DFT results

low-density a-InGaZnO<sub>4</sub> (ρ = 5.24 g/cm³), O atom (bonded to 2 Ga and 1 Zn; 2.72 Å from the defect) at an O vacancy holding one H (charge +1; as H on metal; the missing O was bonded to 2 Ga and 1 Zn; nearest metals Ga at 1.7 Å, Ga at 1.8 Å, Zn at 3.4 Å, Ga at 3.9 Å and In at 3.9 Å) by HSE06 on r²SCAN geometries (remark: such values missed their lab check; a learned potential made the glass) -> ¹⁷O quadrupole coupling constant (C_Q) 4.68 MHz